DFT results

## pristine (110) facet of NiAl, recoil ejection of Ni from the surface, outward kick perpendicular to the surface on the Ni atom (4 Ni-Ni plus 6 Ni-Al surface bonds, 0.17 Å below the top atom), 0.92 nm² supercell at 0 K, one trajectory after 6.227 eV recoil
r2SCAN molecular dynamics results
kinetic energy of the nickel atom's motion normal to the surface at 129.4 fs into the trajectory: 0.45 eV
kinetic energy of the nickel atom's motion normal to the surface at 180.05 fs into the trajectory: 0.21 eV